Calculated properties

Crystal  Case  Functional  Remark  Energy barrier relative to the adsorbed reactants [eV]  Barrier height measured from the separated reactants [eV]  ΔE‡_rev (adsorbed products → TS) [eV]  Overall E<sub>a</sub> (max. rise from any state to a later state, incl. desorption) [eV]
α-cristobalite SiO2(101) with 4.9 single silanols per nm²  reaction O-H* + SnMe4 → O-SnMe3* + CH4 (first ligand exchange), 1.63 nm² cell  HSE06-D3(BJ)//r2SCAN+rVV10  r2SCAN+rVV10 missed its lab check on barriers  1.23  0.68  2.15  1.23